Computed values

| formula | symmetry | case | method | remark | result | measured |
|---|---|---|---|---|---|---|
| RbBaHgSb | P4/nmm | donors: 5, acceptors: 5, bias: 0.3 | HSE06 with spin-orbit coupling | - | calculated excess of its least direct gap over that gap 0.08 eV; density-of-states mass of the n side's electrons 1.20 mₑ | - |
| Co$_{3}$Cu$_{5}$(102) surface | P4/mmm | - | r2SCAN meta-GGA | - | work function 4.64 eV | - |
| MgCr2ZrTe5 | C2/m | - | r²SCAN+rVV10 | the magnetic order is undecided | net magnetic moment 0.58 μB per atom | - |
| ScFeC$_{2}$ | P6$_{3}$/mmc | - | r2SCAN meta-GGA | - | formation energy -0.27 eV per atom | - |
| RuB$_{3}$ | Pmmn | - | r2SCAN meta-GGA | - | net magnetic moment 0.00 μB per atom | - |
| Fe$_{14}$CoGe(111) surface | Cmmm | - | r2SCAN meta-GGA | - | surface energy 2.38 J/m² | - |
| Nb$_{6}$Si | C2/m | - | r2SCAN meta-GGA | - | formation energy -0.22 eV per atom | - |
| La3MoAs5 | P21/c | - | r²SCAN+rVV10 | - | largest atomic moment 1.08 μB; magnetisation 0.00 T; size of the spin polarisation at Fermi level 0.00 %; lead of parallel spins over the best other order -5 meV per magnetic atom | - |
| Fe2Al3Si | Fd-3m | - | r2SCAN meta-GGA | - | formation energy -0.26 eV per atom | - |
| Mg$_{2}$MnWN$_{4}$ | Pmma | - | r2SCAN meta-GGA | - | largest atomic moment 2.60 μB; magnetisation 0.00 T; lead of parallel spins over the best other order -157 meV per magnetic atom | - |
| arsenolite (As$_{4}$O$_{6}$) | Fd$\bar{3}$m | - | r2SCAN meta-GGA | - | density 3.72 g/cm³; energy above competing phases -114 meV/atom; cohesive energy 4.11 eV/atom | density 3.86 g/cm³ (cubic), cohesive energy 4.1007 eV per atom (arsenolite, 0 K) |
| MnBe | Pm-3m | - | r2SCAN meta-GGA | - | largest atomic moment 2.79 μB; magnetisation 1.59 T; size of the spin polarisation at Fermi level 53 %; lead of parallel spins over the best other order 52.7 meV per magnetic atom | - |
| La$_{2}$Ni$_{2}$Se$_{5}$ | P2$_{1}$/m | - | r²SCAN+rVV10 | - | largest atomic moment 1.15 μB; magnetisation 0.00 T; size of the spin polarisation at Fermi level 0.00 % | - |
| Mg$_{2}$NiTi$_{5}$N$_{8}$ | C2/m | - | r2SCAN meta-GGA | - | volume 9.5 Å³ per atom | - |
| MgCoO3 | P-1 | - | r²SCAN+U | - | bulk modulus 184 GPa | - |
| LiHg$_{2}$Ni$_{4}$AlO$_{8}$(101) surface | P2/m | - | r²SCAN+U | may be polar | surface energy 0.89 J/m² | - |